Relaxed structures from a DFT study of Ge on Ga's site at the As core of the 90° Shockley partial in GaAs (F-43m)

They can include metastable forms and reference structures, such as a clean host or a free molecule. Learned potentials proposed many of the starting structures, and made any amorphous part.

The defect in the dipole's cell (As288Ga287Ge, charge +1), relaxed in r2SCAN:
576
Lattice="19.6274 -19.6999 0.0151 21.968 19.6999 -0.0305 0 0 16.0337" pbc="T T T"
Ga 22.723 -16 0.01
As 15.682 -13.529 0.009
As 22.622 -13.542 0.007
Ga 18.005 -12.708 0.011
As 10.983 -10.251 0.021
As 17.972 -10.248 0.007
As 24.875 -10.241 0.002
Ga 20.291 -9.433 0.006
As 20.33 -6.974 0.003
As 27.195 -6.997 0.009
Ga 29.481 -6.184 0.036
Ga 8.597 -6.116 0.017
Ga 15.705 -6.137 0
Ga 22.645 -6.149 0.002
As 36.229 -3.793 -0.01
As 8.504 -3.66 0.017
As 22.761 -3.689 0
As 29.566 -3.737 0.024
Ga 3.811 -2.867 0.014
Ga 18.189 -2.865 0
Ga 25.074 -2.855 0.002
As 18.532 -0.421 0.001
Ga 1.106 0.415 0.021
As 35.447 2.829 0.002
As 21.14 2.873 -0.004
As 14.359 3 -0.009
Ga 16.64 3.749 0
Ga 23.469 3.711 -0.006
Ga 37.761 3.714 -0.013
As 30.603 6.104 0.029
As 16.711 6.185 0.006
As 23.581 6.164 -0.002
Ga 19.004 6.991 -0.002
Ga 25.911 6.977 0.001
Ga 32.941 6.961 -0.001
As 12.13 9.417 -0.015
As 19.023 9.438 0.004
As 25.948 9.437 -0.002
Ga 14.431 10.201 0.024
Ga 21.321 10.265 -0.006
Ga 28.274 10.261 0.01
As 21.28 12.72 -0.009
As 28.247 12.725 -0.006
Ga 16.685 13.466 -0.012
Ga 23.584 13.543 -0.012
As 23.473 15.998 -0.022
Ga 18.853 16.801 -0.02
As 3.446 -0.417 0.077
Ga 7.908 0.392 0.057
Ga 30.587 3.619 0.083
As 14.394 12.642 0.066
Ga 31.878 -3.006 0.223
Ga 13.888 0.617 0.269
As 32.43 -0.621 0.724
Ga 11.643 0.604 1.302
As 34.723 -0.612 1.742
Ga 12.181 -6.049 1.943
As 12.242 -3.567 1.851
Ga 24.322 0.432 1.934
As 10.97 2.928 1.895
Ga 8.7 7.001 1.946
As 16.983 -16.814 2.011
Ga 19.289 -15.985 2.015
As 19.171 -13.533 2.012
As 26.044 -13.511 1.989
Ga 14.475 -12.74 2.015
Ga 21.476 -12.717 2.009
As 14.469 -10.259 2.008
As 21.439 -10.261 2.007
As 28.304 -10.265 1.991
Ga 30.609 -9.513 2.003
Ga 9.819 -9.387 2.029
Ga 16.804 -9.43 2.014
Ga 23.738 -9.435 2.009
As 30.606 -7.084 2.004
As 16.844 -6.963 2.017
As 23.767 -6.982 2.006
As 9.831 -6.896 2.016
Ga 26.065 -6.17 2.01
Ga 19.18 -6.15 2.01
As 5.025 -3.671 2.026
As 19.305 -3.69 2.016
As 26.164 -3.715 2
Ga 35.109 -3.03 2.009
Ga 21.638 -2.854 2.002
Ga 28.463 -2.923 2.023
Ga 14.684 -2.807 1.979
As 28.79 -0.471 1.95
As 21.97 -0.407 1.984
Ga 17.499 0.413 2.031
Ga 39.274 0.434 1.97
As 4.237 2.868 1.999
As 17.715 2.87 2.005
As 24.636 2.876 1.987
Ga 34.16 3.579 2.008
Ga 6.491 3.746 1.96
Ga 20.017 3.7 2.004
Ga 27.008 3.672 1.996
Ga 13.21 3.82 1.967
As 27.09 6.139 1.999
As 34.104 6.078 1.994
As 13.267 6.242 1.999
As 20.127 6.155 2.004
Ga 29.438 6.945 2.039
Ga 15.573 6.983 2.009
Ga 22.434 6.989 2.003
As 15.578 9.42 2.025
As 22.471 9.446 2.002
As 29.465 9.432 2.013
Ga 17.869 10.241 2.007
Ga 24.787 10.271 2.001
As 17.825 12.689 2.005
As 24.76 12.731 1.996
Ga 20.114 13.524 1.995
Ga 27.08 13.569 2.001
As 20.004 15.977 1.983
Ga 22.286 16.816 1.98
As 21.957 19.272 1.984
Ga 32.889 -6.298 2.116
Ga 7.346 -2.794 2.063
As 15.21 -0.397 2.061
Ga 4.647 0.419 2.065
As 31.71 2.775 2.137
As 32.857 -3.869 2.242
As 7.03 -0.341 2.202
Ga 31.034 0.405 2.453
As 11.755 -0.362 3.632
Ga 11.192 -2.751 3.912
As 38.076 -0.428 3.913
Ga 27.643 0.413 3.904
Ga 35.697 0.421 3.879
Ga 9.857 3.794 3.923
As 9.845 6.228 3.941
As 20.439 -16.825 4.017
Ga 22.732 -15.999 4.02
As 15.678 -13.54 4.014
As 22.617 -13.547 4.014
Ga 18.002 -12.717 4.014
Ga 24.907 -12.728 4.007
As 10.984 -10.259 4.026
As 17.973 -10.258 4.013
As 24.862 -10.28 4.008
Ga 27.154 -9.484 3.998
Ga 13.308 -9.384 4.005
Ga 20.29 -9.44 4.011
As 20.328 -6.983 4.01
As 27.157 -7.049 4.005
As 13.328 -6.896 3.982
Ga 29.461 -6.332 4.011
Ga 22.636 -6.151 4.007
Ga 15.685 -6.107 4.02
Ga 8.675 -6.001 4.027
As 29.462 -3.918 4.001
As 36.237 -3.766 4.031
As 22.758 -3.696 4.003
As 15.779 -3.641 4.029
As 8.7 -3.494 4.03
Ga 3.785 -2.88 4.018
Ga 25.067 -2.869 3.998
Ga 18.16 -2.846 4.017
As 3.442 -0.425 4.017
As 25.346 -0.418 3.973
Ga 1.127 0.42 3.994
Ga 14.052 0.397 4.046
Ga 20.869 0.424 4.023
As 28.149 2.832 4.024
As 14.283 2.873 3.956
As 21.154 2.874 4.003
As 35.418 2.862 3.995
As 7.573 2.994 3.989
Ga 16.578 3.684 4.002
Ga 23.484 3.706 3.996
Ga 37.758 3.703 3.977
As 16.678 6.14 4.012
As 23.596 6.166 4
Ga 32.943 6.949 4.008
Ga 12.133 7.014 4.003
Ga 18.978 6.962 4.006
Ga 25.927 6.988 4.001
As 12.127 9.444 4.01
As 19.008 9.415 4.007
As 25.971 9.457 4.001
Ga 14.436 10.193 4.038
Ga 21.306 10.251 4.005
Ga 28.302 10.301 4.009
As 21.266 12.706 4
As 28.308 12.785 3.999
Ga 16.687 13.484 4.019
Ga 23.571 13.531 3.996
As 23.455 15.985 3.987
Ga 18.853 16.821 3.98
As 18.523 -0.404 4.075
Ga 30.571 3.617 4.132
As 30.598 6.101 4.072
As 14.419 12.623 4.079
Ga 31.67 -3.037 4.242
Ga 8.069 0.604 4.288
As 31.155 -0.636 4.769
Ga 10.308 0.594 5.326
As 28.852 -0.618 5.76
As 34.779 -0.476 5.926
Ga 39.252 0.422 5.928
As 10.94 2.919 5.904
As 16.961 -16.823 6.015
Ga 19.274 -15.996 6.019
As 19.161 -13.541 6.021
As 26.042 -13.509 6.024
Ga 14.512 -12.698 6.019
Ga 21.469 -12.725 6.019
As 21.43 -10.269 6.018
As 28.306 -10.266 5.999
As 14.488 -10.231 6.006
Ga 30.604 -9.488 6.028
Ga 9.82 -9.391 6.03
Ga 16.819 -9.421 6.015
Ga 23.729 -9.446 6.008
As 30.604 -7.056 6.042
As 16.858 -6.962 6.011
As 23.753 -6.995 6.012
As 9.83 -6.901 6.028
Ga 26.051 -6.199 6.002
Ga 12.177 -6.051 6.007
Ga 19.191 -6.149 6.014
As 26.124 -3.755 6.009
As 5 -3.701 6.014
As 19.316 -3.695 6.009
As 12.23 -3.564 6.004
Ga 28.418 -3.018 5.976
Ga 21.648 -2.86 6.008
Ga 35.083 -2.938 6.017
Ga 7.307 -2.814 6.013
As 21.986 -0.415 6.018
Ga 24.301 0.444 5.996
As 4.233 2.873 6.013
As 17.694 2.866 6.01
As 24.619 2.886 6.008
Ga 6.497 3.749 6.018
Ga 13.229 3.713 5.971
Ga 20.01 3.689 6.004
Ga 26.975 3.699 6.003
Ga 34.238 3.696 6.037
As 20.122 6.148 6.008
As 13.254 6.166 5.992
As 27.078 6.159 6.014
As 34.157 6.157 6.011
Ga 8.706 6.992 5.961
Ga 15.552 6.958 6.018
Ga 22.433 6.977 6.004
Ga 29.422 6.974 6.049
As 15.571 9.402 6.039
As 22.468 9.435 6.006
As 29.459 9.45 6.022
Ga 17.867 10.221 6.013
Ga 24.784 10.256 6.004
As 17.832 12.668 6.013
As 24.75 12.715 5.998
Ga 20.114 13.53 6.003
Ga 27.067 13.545 5.996
As 20.005 15.988 5.989
Ga 22.289 16.825 5.989
As 21.975 19.285 5.964
Ga 32.898 -6.286 6.091
Ga 14.64 -2.779 6.055
As 6.749 -0.404 6.094
Ga 4.469 0.41 6.054
Ga 17.323 0.421 6.071
As 32.87 -3.854 6.169
As 14.931 -0.329 6.196
As 31.911 2.829 6.151
Ga 32.555 0.45 6.453
As 10.198 -0.39 7.635
Ga 10.815 -2.777 7.912
As 25.503 -0.417 7.938
Ga 27.896 0.416 7.897
Ga 35.934 0.397 7.881
Ga 9.872 3.762 7.924
As 20.431 -16.826 8.026
Ga 22.723 -16 8.026
As 15.683 -13.528 8.027
As 22.623 -13.542 8.023
Ga 18.005 -12.708 8.028
Ga 24.904 -12.687 8.014
As 10.983 -10.25 8.038
As 17.972 -10.247 8.025
As 24.875 -10.24 8.014
Ga 13.317 -9.413 8.014
Ga 20.291 -9.433 8.022
Ga 27.175 -9.448 7.997
As 20.33 -6.974 8.025
As 27.195 -6.997 8.007
As 13.357 -6.941 7.99
Ga 29.481 -6.184 8.018
Ga 8.597 -6.116 8.033
Ga 15.705 -6.137 8.017
Ga 22.645 -6.148 8.019
As 36.228 -3.792 8.004
As 8.504 -3.661 8.033
As 15.832 -3.681 8.011
As 22.761 -3.689 8.018
As 29.567 -3.736 8.018
Ga 3.811 -2.867 8.03
Ga 18.189 -2.865 8.016
Ga 25.074 -2.854 8.001
As 18.533 -0.421 8.016
As 38.227 -0.435 7.965
Ga 1.106 0.415 8.037
Ga 20.85 0.426 7.999
As 35.448 2.83 8.019
As 7.629 2.875 7.998
As 21.14 2.873 8.012
As 28.186 2.854 7.985
As 14.359 3 8.006
Ga 16.64 3.749 8.015
Ga 23.469 3.711 8.01
Ga 37.761 3.715 8.004
As 30.603 6.106 8.048
As 9.84 6.199 7.959
As 16.711 6.185 8.021
As 23.581 6.164 8.014
Ga 12.134 6.978 7.996
Ga 19.004 6.991 8.014
Ga 25.911 6.977 8.019
Ga 32.941 6.962 8.016
As 12.13 9.418 8.007
As 19.023 9.438 8.018
As 25.948 9.437 8.015
Ga 14.43 10.202 8.045
Ga 21.321 10.265 8.01
Ga 28.274 10.261 8.027
As 21.28 12.72 8.006
As 28.247 12.725 8.01
Ga 16.685 13.468 8.012
Ga 23.584 13.543 8.004
As 23.473 15.998 7.994
Ga 18.852 16.801 7.996
As 3.446 -0.417 8.094
Ga 7.908 0.393 8.074
Ga 30.587 3.622 8.101
As 14.393 12.643 8.088
Ga 31.878 -3.005 8.223
Ga 13.888 0.616 8.284
As 32.433 -0.621 8.735
Ga 11.644 0.603 9.318
As 34.724 -0.61 9.758
As 12.242 -3.568 9.868
Ga 24.32 0.432 9.948
As 10.97 2.926 9.91
As 16.985 -16.813 10.028
Ga 19.291 -15.983 10.032
As 19.173 -13.531 10.029
As 26.043 -13.511 10.004
Ga 14.475 -12.741 10.032
Ga 21.479 -12.715 10.026
As 14.469 -10.26 10.026
As 21.442 -10.259 10.024
As 28.3 -10.271 9.997
Ga 30.606 -9.541 10.032
Ga 9.819 -9.387 10.046
Ga 16.804 -9.43 10.031
Ga 23.742 -9.436 10.02
As 30.608 -7.085 10.023
As 16.843 -6.962 10.035
As 23.776 -6.981 10.028
As 9.83 -6.896 10.033
Ga 26.072 -6.156 9.991
Ga 19.179 -6.149 10.028
Ga 12.18 -6.049 9.959
As 5.025 -3.671 10.043
As 19.305 -3.689 10.033
As 26.156 -3.708 10.014
Ga 35.116 -3.025 10.024
Ga 21.638 -2.852 10.017
Ga 28.454 -2.933 10
Ga 14.684 -2.808 9.995
As 28.79 -0.48 9.969
As 21.969 -0.406 10.001
Ga 17.499 0.412 10.047
Ga 39.275 0.434 9.987
As 4.237 2.869 10.015
As 17.716 2.869 10.02
As 24.635 2.876 10.003
Ga 34.16 3.578 10.024
Ga 6.491 3.745 9.976
Ga 20.017 3.7 10.02
Ga 27.007 3.671 10.014
Ga 13.212 3.813 9.984
As 27.089 6.139 10.017
As 34.103 6.076 10.011
As 13.272 6.234 10.016
As 20.128 6.155 10.019
Ga 8.702 6.991 9.96
Ga 15.576 6.978 10.026
Ga 22.435 6.989 10.019
As 15.584 9.416 10.041
As 22.472 9.446 10.017
As 29.464 9.432 10.031
Ga 17.875 10.239 10.024
Ga 24.788 10.272 10.017
As 17.833 12.687 10.022
As 24.761 12.732 10.012
Ga 20.12 13.525 10.012
Ga 27.08 13.569 10.017
As 20.006 15.978 10
Ga 22.287 16.817 9.997
As 21.958 19.273 10.002
Ga 32.912 -6.286 10.145
Ga 7.346 -2.794 10.08
As 15.21 -0.398 10.076
Ga 4.648 0.42 10.081
Ga 29.437 6.946 10.057
As 32.858 -3.863 10.249
As 7.03 -0.341 10.219
As 31.709 2.772 10.155
Ga 31.037 0.398 10.464
As 11.755 -0.363 11.648
Ga 11.192 -2.752 11.929
As 38.078 -0.427 11.93
Ga 27.64 0.407 11.919
Ga 35.699 0.421 11.896
Ga 9.858 3.789 11.94
As 20.442 -16.822 12.034
Ga 22.735 -15.995 12.037
As 15.679 -13.54 12.031
As 22.622 -13.541 12.031
Ga 18.003 -12.716 12.031
Ga 24.914 -12.724 12.024
As 10.983 -10.261 12.043
As 17.974 -10.257 12.029
As 24.869 -10.268 12.024
Ga 27.175 -9.511 12.015
Ga 13.307 -9.385 12.022
Ga 20.292 -9.439 12.028
As 20.33 -6.982 12.027
As 27.155 -7.048 12.022
As 13.326 -6.897 11.999
Ge 29.467 -6.319 12.031
Ga 15.682 -6.107 12.037
Ga 22.639 -6.148 12.024
Ga 8.675 -6.001 12.044
As 29.462 -3.904 12.024
As 36.24 -3.765 12.048
As 22.756 -3.694 12.02
As 15.778 -3.641 12.046
As 8.7 -3.494 12.047
Ga 3.786 -2.879 12.035
Ga 25.062 -2.864 12.015
Ga 18.158 -2.846 12.034
As 3.443 -0.424 12.034
As 25.342 -0.416 11.99
Ga 1.128 0.422 12.011
Ga 20.868 0.425 12.039
As 28.148 2.827 12.041
As 14.285 2.868 11.973
As 21.153 2.874 12.02
As 35.419 2.861 12.012
As 7.573 2.993 12.006
Ga 16.579 3.681 12.018
Ga 23.483 3.706 12.012
Ga 37.759 3.703 11.994
As 16.682 6.137 12.028
As 9.846 6.224 11.958
As 23.595 6.166 12.017
Ga 32.942 6.947 12.025
Ga 12.138 6.997 12.019
Ga 18.981 6.96 12.022
Ga 25.926 6.989 12.018
As 12.139 9.431 12.026
As 19.012 9.413 12.024
As 25.97 9.458 12.017
Ga 21.31 10.251 12.022
Ga 28.302 10.302 12.026
As 21.271 12.706 12.017
As 28.307 12.785 12.016
Ga 16.701 13.486 12.036
Ga 23.574 13.532 12.013
As 23.456 15.986 12.003
Ga 18.857 16.821 11.996
As 18.522 -0.404 12.092
Ga 14.053 0.394 12.063
Ga 30.569 3.613 12.148
As 30.597 6.098 12.089
Ga 14.449 10.184 12.055
As 14.434 12.616 12.096
Ga 31.701 -3.042 12.26
Ga 8.069 0.603 12.305
As 31.155 -0.648 12.78
Ga 10.308 0.593 13.343
As 28.85 -0.63 13.773
As 34.781 -0.477 13.942
Ga 39.253 0.422 13.945
As 10.941 2.918 13.922
As 16.962 -16.822 14.032
Ga 19.276 -15.995 14.037
As 19.163 -13.54 14.038
As 26.041 -13.51 14.043
Ga 14.511 -12.7 14.035
Ga 21.472 -12.724 14.037
As 21.433 -10.267 14.034
As 28.303 -10.274 14.027
As 14.487 -10.233 14.022
Ga 30.601 -9.519 14.033
Ga 9.819 -9.392 14.046
Ga 16.819 -9.422 14.032
Ga 23.733 -9.447 14.03
As 16.857 -6.962 14.026
As 23.762 -6.995 14.023
As 9.829 -6.901 14.045
Ga 12.177 -6.052 14.024
Ga 19.189 -6.149 14.03
As 5 -3.701 14.031
As 19.315 -3.694 14.025
As 26.117 -3.748 14.029
As 12.229 -3.565 14.021
Ga 28.411 -3.026 14.035
Ga 21.647 -2.858 14.027
Ga 35.091 -2.937 14.036
Ga 7.307 -2.814 14.03
As 21.984 -0.413 14.035
Ga 24.299 0.444 14.016
As 4.233 2.874 14.03
As 17.695 2.865 14.028
As 24.618 2.886 14.025
Ga 6.498 3.747 14.035
Ga 13.231 3.706 13.987
Ga 20.011 3.689 14.021
Ga 26.974 3.7 14.018
As 20.122 6.148 14.026
As 13.258 6.158 14.009
As 27.078 6.159 14.03
As 34.156 6.153 14.027
Ga 8.707 6.981 13.981
Ga 15.556 6.952 14.034
Ga 22.433 6.977 14.021
As 22.469 9.435 14.023
As 29.458 9.45 14.039
Ga 17.872 10.219 14.029
Ga 24.785 10.257 14.021
As 17.841 12.666 14.029
As 24.751 12.715 14.016
Ga 20.12 13.53 14.019
Ga 27.068 13.546 14.014
As 20.007 15.988 14.006
Ga 22.29 16.826 14.006
As 21.975 19.286 13.981
As 30.605 -7.062 14.061
Ga 32.921 -6.276 14.097
Ga 26.058 -6.186 14.055
Ga 14.64 -2.78 14.073
As 6.749 -0.404 14.111
Ga 4.47 0.41 14.071
Ga 17.322 0.42 14.088
Ga 34.236 3.691 14.053
Ga 29.421 6.974 14.065
As 15.578 9.397 14.057
As 32.875 -3.851 14.197
As 14.931 -0.33 14.214
As 31.908 2.819 14.165
Ga 32.555 0.439 14.473
As 10.198 -0.39 15.653
Ga 10.815 -2.777 15.929
Ga 27.891 0.418 15.919
Ga 35.933 0.395 15.9
Ga 9.872 3.762 15.942
As 20.431 -16.826 16.043
Ga 24.904 -12.687 16.035
Ga 13.317 -9.413 16.031
Ga 27.175 -9.448 16.031
As 13.357 -6.941 16.007
As 15.832 -3.681 16.028
As 25.501 -0.418 15.956
As 38.227 -0.435 15.982
Ga 20.85 0.426 16.018
As 7.629 2.875 16.016
As 28.186 2.855 15.997
As 9.84 6.199 15.98
Ga 12.135 6.977 16.006
